Computed values

(100)-oriented Cu₄P₂SbSr surface (P4/mmm, no. 123), terminated by SrCu₂Sb over Cu₂P₂ by r2SCAN meta-GGA => vacuum work function 3.07 eV
(001)-oriented Al₂BaZn₂ surface (I4/mmm, no. 139), terminated by Ba over Zn by r2SCAN meta-GGA => vacuum work function 2.29 eV
(101̄1)-oriented gamma2-Al₈Mn₅ surface, terminated by Al over 2 Al by r2SCAN meta-GGA => vacuum work function 4.30 eV
(210)-oriented CoSiV surface (Pnma, no. 62), terminated by Si over V by r2SCAN meta-GGA => vacuum work function 4.83 eV
(011)-oriented AlCu₂S₃ surface (Imm2, no. 44), terminated by S over Cu, S and Al by r2SCAN meta-GGA => vacuum work function 5.41 eV
(111)-oriented AlMn₂V surface (Fm3̄m, no. 225), terminated by half a plane of Mn over Al by r2SCAN meta-GGA => vacuum work function 3.85 eV
Cu2SiTe3 (Cc), (021) surface, ending in Cu over Te, Cu, Te and Cu by r²SCAN+rVV10 => vacuum work function 4.84 eV
(001)-oriented Ba₃Ge₂N₂ surface (P2₁/m, no. 11), terminated by Ba over N by r²SCAN+rVV10 => vacuum work function 1.52 eV
(001)-oriented Au₂V₃ surface (I4/mmm, no. 139), terminated by Au over V by r2SCAN meta-GGA => vacuum work function 4.39 eV
Ti2NbP (Cmcm), (001) surface, ending in half a plane of Ti over NbP by r2SCAN meta-GGA => vacuum work function 3.21 eV
(111)-oriented Fe₁₃Ge₃ surface (Pm3̄m, no. 221), terminated by half a plane of Fe over FeGe₃ by r2SCAN meta-GGA => vacuum work function 4.21 eV
(100)-oriented Ir₂Mn surface (Cm, no. 8), terminated by Mn over Ir by r2SCAN meta-GGA => vacuum work function 4.41 eV
TiPdGe (P-62m), (11-21) surface, ending in 2 Ge over 2 Ti by r2SCAN meta-GGA => vacuum work function 4.52 eV
(0001)-oriented Ga₃Ge₂IrSc₃ surface (P6̄2m, no. 189), terminated by Ga₃Ge₂ over Sc₃Ir by r2SCAN meta-GGA => vacuum work function 4.99 eV
(100)-oriented Mo₅Si₂Ti surface (P4̄m2, no. 115), terminated by TiMoSi over Mo by r2SCAN meta-GGA => vacuum work function 4.15 eV
(101̄1)-oriented Co₃Ga₄ surface (R3̄m, no. 166), terminated by Ga over Co, Ga, Co, Ga and Co by r2SCAN meta-GGA => vacuum work function 4.21 eV
(112̄1)-oriented DyInMg surface (P6̄2m, no. 189), terminated by MgIn over Dy by r2SCAN meta-GGA => vacuum work function 3.78 eV
(111)-oriented Cu₃TaTe₄ surface (P4̄3m, no. 215), terminated by Ta over Te by r²SCAN+rVV10 => vacuum work function 4.16 eV
(201̄)-oriented Cu₂Mg₃Sr₂ surface (C2/m, no. 12), terminated by Mg over Cu, Mg and Cu by r2SCAN meta-GGA => vacuum work function 3.60 eV
(110)-oriented CdGe₂Ho₂ surface (P4/mbm, no. 127), terminated by half a plane of Cd over Ho by r2SCAN meta-GGA => vacuum work function 3.77 eV
Zr2V3Ru (P63/mmc), (0001) surface, ending in Zr over Ru by r2SCAN meta-GGA => vacuum work function 3.23 eV
(021)-oriented AuTaTe₅ surface (Cmcm, no. 63), terminated by Te over Te by r²SCAN+rVV10 => vacuum work function 4.59 eV
(110)-oriented Cr₂Ta surface (Fd3̄m, no. 227), terminated by half a plane of Cr over TaCr by r2SCAN meta-GGA => vacuum work function 4.43 eV
(011̄2)-oriented MgZn₃ surface (R3̄m, no. 166), terminated by 3 Zn over Mg by r2SCAN meta-GGA => vacuum work function 4.25 eV